Simulation summary

| compound | theory | remark | electron barrier [eV] | hole barrier [eV] |
|---|---|---|---|---|
| film of TiO1.45N0.36 on ML MoSe2 | r2SCAN with hybrid band edges | a learned potential made the glass; this method failed its lab check | -0.059 | 1.697 |
| AuCu3-type TmIn3(110)/cubic SiGe(110) stack | r2SCAN+rVV10 with HSE06 band edges | this method failed a lab check: a barrier's change between two metals on one substrate; 4f levels left out | 0.81 | 0.19 |